DFT results

Formula & System & Theory & Remark & Length of the new O-H bond in the product (shorter of two) [Å] & Length of the new O-H bond in the product (longer of two) [Å] \\
\hline
low quartz SiO2(10-10) with 7.6 vicinal silanols per square nanometre & etch step (*O)SiF3 + HF(g) → *OH + SiF4(g) (HF breaking the last Si-O back bond, with a neighbouring group of the surface as the proton's relay; once the site has reacted with 2 HF), simulation box with 1.31 nm² in-plane area & r2SCAN+rVV10 & other bonds change too & 0.96 & 0.97 \\